Calculated properties

Within PBEsol on HSE06 geometries, substitutional silver adjacent to an interstitial hydrogen atom in diamond cubic Si (charge +1, spin 1/2, about C1 symmetry, nucleus: Si with 4 Si at 2.35 to 2.36 Å, 3.75 Å from the atom with the most spin) is found to have a local spin population from Voronoi analysis of 0.033 electrons. The etch step CH3F(g) → CH3 (on 1 O) + F (on 1 Hf) (CH3F breaking its C-F bond) on bare amorphous HfO2 (1.19 nm² cell) was studied in HSE06-D3(BJ)//r²SCAN+rVV10 (remark: not checked against measurements; one patch of a glass that a learned potential made), where its adsorption energy before reaction (negative if bound) equals -0.96 eV and its energy of reaction, separated reactants to product equals -1.90 eV. Al on Ni's site in NiSi2 [Fm-3m] was studied in r²SCAN (remark: not checked against measurements; the real crystal may never be dilute in its defects), where its formation energy relative to the most stable Al site in the extreme Ni-rich limit, where a native defect has zero formation energy equals 3.04 eV, its formation energy relative to the most stable Al site in the extreme Si-rich limit, where a native defect has zero formation energy equals 0.79 eV and its formation energy above that of the most favorable Al site, for chemical potentials at the middle of their allowed range equals 1.92 eV. An N atom (bonded to H and 2 C, and to Zn of the surface; donating an H bond to O) of intact adsorbed HNMe2 on pristine surface of amorphous InGaZnO4 (areal coverage of 0.86 per square nanometer) was studied in HSE06 ΔSCF on r²SCAN+rVV10 geometries (remark: its lab check passed, but had no case like this; one small patch, and a learned potential made the glass), where its BE(N 1s) relative to E_vac of the surface prior to adsorption (single-line experimental calibration) equals 406.23 eV. polar orthorhombic (Pca21) ZrO2 with Gd on 6.25% of the cation sites and compensating vacancies on 1.56% of the O sites (film orientation (001), biaxial strain -2%, one Zr30Gd2O63 SQS, switching path: uniform, polar ↔ spacer layer swap) was studied in r²SCAN+rVV10, where its mean anion displacement between the two polarization states, relative to the cations equals 0.539 Å and its average effective charge carried by an anion during switching equals -2.07 e. polar orthorhombic (Pca21) Hf0.5Zr0.5O2 with W on 12.5% of the cation sites and compensating vacancies on 6.25% of the cation sites (stress-free, one quasi-random Zr14Hf12W4O64 cell, single domain, axis 1 the long one and 3 along the polarization as counted from fluorite) was studied in GGA-PBEsol (remark: not checked against measurements; the polar phase is strongly distorted; uncertain, as one strain is very soft), where its piezoelectric charge coefficient (d31) equals -6.4 pm/V, its piezoelectric charge coefficient (d32) equals 0.3 pm/V, its piezoelectric charge coefficient (d15) equals -6.8 pm/V and its piezoelectric charge coefficient (d24) equals 3.9 pm/V. Within ωB97M-V//ωB97X-D3(BJ), SiH3⁻ formation from Nb(SiH3)Cl4 by gas-phase DEA with loss of neutral NbCl4 (remark: not checked against measurements) is found to have a thermochemical threshold E_th(0 K) of -0.08 eV. Within r²SCAN, CdTe [F-43m, cubic] (under (111)[1-10] shear, all other stress components relaxed) is found to have a Cd-Te bond length (most elongated bond of this type) under a shear strain of 0% of 2.838 Å, a Cd-Te bond length (most elongated bond of this type) under a shear strain of 1.4% of 2.838 Å, a Cd-Te bond length (most elongated bond of this type) under a shear strain of 3.5% of 2.840 Å, a Cd-Te bond length (most elongated bond of this type) under a shear strain of 7% of 2.842 Å, a Cd-Te bond length (most elongated bond of this type) under a shear strain of 10.5% of 2.845 Å and a Cd-Te bond length (most elongated bond of this type) under a shear strain of 14% of 2.852 Å. Within PBE0-D3(BJ), the gas-phase reaction SbPh3 → SbPh2 + Ph is found to have a Sb-C bond length to the leaving ligand in the reactant of 2.147 Å, a total Wiberg-Mayer bond index to the leaving ligand of 0.90, a relaxed stretching force constant of the bond being broken of 218 N/m, a Q_Bader(L), L = leaving ligand, reactant geometry of -0.38 e and a vertical electronic dissociation energy (unrelaxed fragments) of 304 kJ mol⁻¹. Within LC-ωPBE-D3(BJ)/SMD//B3LYP-D4, the cleavage of the Al–O bond by HCl in water for the AlF2(H2O)-OAl(OH)2(H2O) cluster model of Al2O3 (pathway with the new ligand coordinating to the metal first, 3 additional explicit waters, preformed etchant complex at 1 mol/L) (remark: this method missed its lab check; includes the metal's uptake of water; the metal may hold too few waters; forms with a further bridge, which can be much lower, were left out) is found to have a complexation free energy at 25 °C (reactant complex minus separated reactants) of -37.9 kJ mol⁻¹, an activation free energy from the separated reactants to the first transition state (Al–Cl bond formation) at 25 °C of -7.0 kJ mol⁻¹, a Gibbs free energy of the intermediate (bond intact, new non-water ligand on the metal) relative to the separated reactants at 25 °C of -30.4 kJ mol⁻¹, a ΔG(isolated reactants → transition state 2) for cleavage of the Al–O bond at 25 °C of 7.1 kJ mol⁻¹ and a Gibbs free energy of the product complex relative to the separated reactants at 25 °C of 0.4 kJ mol⁻¹. Within CCSD(T)//ωB97X-D3(BJ), the gas-phase dissociative electron attachment e⁻ + GaMe2(iPr) → GaMe2 + iPr⁻ (remark: not checked against measurements) is found to have a thermochemical threshold E_th(0 K) of 3.15 eV. the reaction MoH(Cp)* → MoH* + (Cp)* on Mo(110) was studied in rev-vdW-DF2 (remark: this method missed its lab check), where its activation energy from the adsorbed reactant equals 0.41 eV.